First-principles data

Crystal, Case, Method, Remark, Length of the F–P bond [Å], Height z (z = 0 at the top heavy atom of the adsorbate-free surface) [Å]
"hydroxylated α-cristobalite SiO2(101) (single silanols, 4.9 OH/nm²)", "F atom (bonded to P; one of 5 alike) of intact adsorbed PF5, areal coverage of 0.61 per square nanometer", r2SCAN+rVV10, "at best metastable, as a reacted form is lower", 1.55, 3.2